| Compound | System | Method | Remark | E_seg relative to the most stable site in bulk Mo, averaged per solute atom (negative if bound) [eV] |
|---|---|---|---|---|
| C at the asymmetric 61.9° grain boundary (1 -5 5)/(-7 -1 1) (Σ17) in bcc Mo | lowest arrangement found, 1.41 solute atoms per nm² | RPBE | not checked against measurements | -2.21 |